Calculated properties

Calculations on triclinic RuP₄ with HSE06 yield a calculated band gap of 1.92 eV. Measurements on RuP4 (P-1) find a band gap of 0.64 eV (h, triclinic, powder, 400 to 550 K, thermal gap, twice the resistivity activation energy, resistivity vs temperature).
Calculations on BaBe2As2 (I4/mmm) with r2SCAN+rVV10 yield a calculated band gap of 0.36 eV.
Calculations on alpha-GeTe (R3m) with HSE06 yield a calculated band gap of 0.73 eV. In the lab, it shows an optical gap of 0.8 eV (crystalline, approximate absorption edge, probably Burstein-shifted above the true gap).
With HSE06, we obtain for Mg₆Se₅S (C2/m, #12) a calculated band gap of 2.79 eV.
With r2SCAN+rVV10, we obtain for Rb₂SnTe₄ (Pnma, #62) a calculated band gap of 0.85 eV.
With r²SCAN, we obtain for SrCu₈Au₄Zn (I4/mcm, #140) a calculated band gap of 0.00 eV.
With HSE06, we obtain for Li₂ScZrSb₈O₁₅N (C2, #5) a calculated band gap of 2.95 eV.
Calculations on Mg2GeS3 (P21/c) with HSE06+D3 yield a calculated band gap of 1.25 eV.